Simulation summary

Within r2SCAN+rVV10, wurtzite AlN alloyed with Zn and Hf at 12.5% and 12.5% of the cation sites, respectively (fully relaxed, single Al$_{36}$Zn$_6$Hf$_6$N$_{48}$ SQS, single domain) (remark: not checked against measurements) is found to have an elastic constant C11 of 343 GPa, an elastic constant C12 of 147 GPa, an elastic constant C13 of 123 GPa, an elastic constant C33 of 274 GPa and an elastic constant C44 of 102 GPa. polar orthorhombic (Pca21) Hf0.5Zr0.5O2 with Sn on 18.8% of the cation sites (stress-free, one quasi-random Hf13Zr13Sn6O64 cell, single domain, axis 1 the long one and 3 along the polarization as counted from fluorite) was studied in r2SCAN (remark: not checked against measurements), where its elastic constant C11 equals 185 GPa, its elastic constant C22 equals 366 GPa, its elastic constant C33 equals 349 GPa, its elastic constant C23 equals 107 GPa, its elastic constant C13 equals 20 GPa and its elastic constant C12 equals 73 GPa. polar orthorhombic (Pca21) HfO2 with Sr on 3.12% of the cation sites and compensating vacancies on 1.56% of the O sites ((001) film at +1% biaxial strain, one quasi-random Hf31SrO63 cell, single domain, axis 1 the long one and 3 along the polarization as counted from fluorite) was studied in r2SCAN+rVV10 (remark: not checked against measurements), where its elastic constant C11 equals 339 GPa, its elastic constant C22 equals 380 GPa, its elastic constant C33 equals 370 GPa, its elastic constant C23 equals 117 GPa, its elastic constant C13 equals 98 GPa and its elastic constant C12 equals 119 GPa. Within LDA, Hf$_{0.5}$Zr$_{0.5}$O$_2$:Gd (Pca2₁, 12.5% cation-site substitution, 3.12% of O sites vacant for charge balance) (0 GPa, Hf$_{14}$Zr$_{14}$Gd$_4$O$_{62}$ quasirandom supercell, single configuration, single domain, 1-axis on the long axis, 3-axis on the polarization vector as defined from cubic fluorite) (remark: not checked against measurements) is found to have an elastic constant C11 of 351 GPa, an elastic constant C22 of 386 GPa, an elastic constant C33 of 387 GPa, an elastic constant C23 of 141 GPa, an elastic constant C13 of 134 GPa and an elastic constant C12 of 159 GPa. Within r2SCAN, polar orthorhombic (Pca21) Hf0.5Zr0.5O2 with Ce on 9.38% of the cation sites (stress-free, one quasi-random Zr15Hf14Ce3O64 cell, single domain, axis 1 the long one and 3 along the polarization as counted from fluorite) (remark: not checked against measurements) is found to have an elastic constant C11 of 347 GPa, an elastic constant C22 of 389 GPa, an elastic constant C33 of 384 GPa, an elastic constant C23 of 133 GPa, an elastic constant C13 of 109 GPa and an elastic constant C12 of 138 GPa. Within HSE06, cation-codoped polar orthorhombic HfO$_2$ containing In (12.5% of cation sites) and Ta (12.5% of cation sites) (0 GPa, Hf$_{24}$In$_4$Ta$_4$O$_{64}$ quasirandom supercell, single configuration, single domain, 1-axis on the long axis, 3-axis on the polarization vector as defined from cubic fluorite) (remark: not checked against measurements) is found to have an elastic constant C11 of 294 GPa, an elastic constant C22 of 398 GPa, an elastic constant C33 of 389 GPa, an elastic constant C23 of 127 GPa, an elastic constant C13 of 75 GPa and an elastic constant C12 of 117 GPa. Within LDA, wurtzite ZnO alloyed with Mg at 50% of the cation sites (fully relaxed, single Zn$_{24}$Mg$_{24}$O$_{48}$ SQS, single domain) (remark: not checked against measurements) is found to have an elastic constant C11 of 210 GPa, an elastic constant C12 of 123 GPa, an elastic constant C13 of 111 GPa, an elastic constant C33 of 188 GPa and an elastic constant C44 of 45 GPa. wurtzite AlN alloyed with Sc at 37.5% of the cation sites (fully relaxed, single Al$_{30}$Sc$_{18}$N$_{48}$ SQS, single domain) was studied in HSE06, where its elastic constant C11 equals 307 GPa, its elastic constant C12 equals 148 GPa, its elastic constant C13 equals 137 GPa, its elastic constant C33 equals 191 GPa and its elastic constant C44 equals 103 GPa. ZrO$_2$:Sr (Pca2₁, 3.12% cation-site substitution, 1.56% of O sites vacant for charge balance) ((001) film, +3% biaxial strain, Zr$_{31}$SrO$_{63}$ SQS cell, single domain, axis 1 = long axis, axis 3 ∥ P (fluorite reference)) was studied in r2SCAN+rVV10 (remark: not checked against measurements), where its elastic constant C11 equals 145 GPa, its elastic constant C22 equals 313 GPa, its elastic constant C33 equals 312 GPa, its elastic constant C23 equals 92 GPa, its elastic constant C13 equals 42 GPa and its elastic constant C12 equals 20 GPa. wurtzite GaN alloyed with Zn and Si at 8.33% and 8.33% of the cation sites, respectively (fully relaxed, single Ga$_{40}$Zn$_4$Si$_4$N$_{48}$ SQS, single domain) was studied in PBEsol (remark: not checked against measurements), where its elastic constant C11 equals 339 GPa, its elastic constant C12 equals 128 GPa, its elastic constant C13 equals 95 GPa, its elastic constant C33 equals 373 GPa and its elastic constant C44 equals 90 GPa. wurtzite GaN with Sc on 20.8% of the cation sites (stress-free, one quasi-random Ga38Sc10N48 cell, single domain) was studied in r2SCAN+rVV10 (remark: not checked against measurements), where its elastic constant C11 equals 310 GPa, its elastic constant C12 equals 140 GPa, its elastic constant C13 equals 118 GPa, its elastic constant C33 equals 293 GPa and its elastic constant C44 equals 82 GPa. Within r2SCAN+rVV10, Al–Ti co-doped polar o-phase HfO$_2$ (Pca2_1) with Al on 12.5% and Ti on 6.25% of cation sites, compensated by vacancies on 3.12% of O sites (0 GPa, Hf$_{26}$Al$_4$Ti$_2$O$_{62}$ quasirandom supercell, single configuration, single domain, 1-axis on the long axis, 3-axis on the polarization vector as defined from cubic fluorite) (remark: not checked against measurements; the polar phase is strongly distorted) is found to have an elastic constant C11 of 265 GPa, an elastic constant C22 of 378 GPa, an elastic constant C33 of 359 GPa, an elastic constant C23 of 124 GPa, an elastic constant C13 of 65 GPa and an elastic constant C12 of 119 GPa. HfO$_2$:Al (Pca2₁, 6.25% cation-site substitution, 1.56% of O sites vacant for charge balance) ((001) film, +1% biaxial strain, Hf$_{30}$Al$_2$O$_{63}$ SQS cell, single domain, axis 1 = long axis, axis 3 ∥ P (fluorite reference)) was studied in LDA (remark: not checked against measurements), where its elastic constant C11 equals 323 GPa, its elastic constant C22 equals 387 GPa, its elastic constant C33 equals 388 GPa, its elastic constant C23 equals 129 GPa, its elastic constant C13 equals 102 GPa and its elastic constant C12 equals 117 GPa. wurtzite Al$_{0.67}$Sc$_{0.33}$N alloyed with Y at 16.7% of the cation sites ((0001) film, biaxial strain ε = +1%, one Al$_{24}$Sc$_{16}$Y$_8$N$_{48}$ quasirandom cell, no domain walls) was studied in PBEsol (remark: not checked against measurements), where its elastic constant C11 equals 243 GPa, its elastic constant C12 equals 147 GPa, its elastic constant C13 equals 126 GPa, its elastic constant C33 equals 135 GPa and its elastic constant C44 equals 101 GPa. polar orthorhombic (Pca21) ZrO2 with Er on 6.25% of the cation sites and compensating vacancies on 1.56% of the O sites ((111) film at +2% biaxial strain, one quasi-random Zr30Er2O63 cell, single domain, axis 1 the long one and 3 along the polarization as counted from fluorite) was studied in r2SCAN (remark: not checked against measurements), where its elastic constant C11 equals 255 GPa, its elastic constant C22 equals 354 GPa, its elastic constant C33 equals 359 GPa, its elastic constant C23 equals 108 GPa, its elastic constant C13 equals 67 GPa and its elastic constant C12 equals 89 GPa. Hf$_{0.5}$Zr$_{0.5}$O$_2$:La (Pca2₁, 12.5% cation-site substitution, 3.12% of O sites vacant for charge balance) ((001) film, +2% biaxial strain, Hf$_{14}$Zr$_{14}$La$_4$O$_{62}$ SQS cell, single domain, axis 1 = long axis, axis 3 ∥ P (fluorite reference)) was studied in LDA (remark: not checked against measurements; the polar phase is strongly distorted), where its elastic constant C11 equals 262 GPa, its elastic constant C22 equals 340 GPa, its elastic constant C33 equals 346 GPa, its elastic constant C23 equals 123 GPa, its elastic constant C13 equals 105 GPa and its elastic constant C12 equals 94 GPa.